Computed values

1. tetragonal sodium rubidium selenide (NaRbSe) (P4/nmm, No. 129): PBEsol mean atomic volume 33.2 Å3/atom